Computed values

| crystal | space group | theory | result |
|---|---|---|---|
| Ga$_{3}$AuNa | I4mm | DFT (r2SCAN) | absorption of a small sphere in water (400 to 700 nm) 17 μm²/μm³; absorption of a small sphere in water (700 to 1350 nm) 4.3 μm²/μm³ |
| AlCu$_{6}$Mg$_{5}$ | Immm | DFT (r2SCAN) | states at the Fermi level 0.25 per eV per atom |